Calculated properties

Formula; Case; Functional; Remark; ν_O-H (harmonic) [cm^-1]; O–H bond length [Å]; QB(H) [e]
H interstitial in amorphous In-Si-O (In:Si = 14:1); charge -1, as a hydroxyl whose O is bonded to In at 2.23 Å, In at 2.27 Å, In at 2.39 Å, with the next O 1.72 Å from H; r²SCAN; "a learned potential made the glass; this method's wavenumbers just missed their lab check"; 3099; 0.996; 0.59